First-principles data

Calculations on the (10-10) facet of Zr3O (zirconium oxide) (space group #167) (8.1 Å thick film) with r²SCAN yield a density of states within about 0.2 eV of the Fermi level of 0.629 states/eV per atom.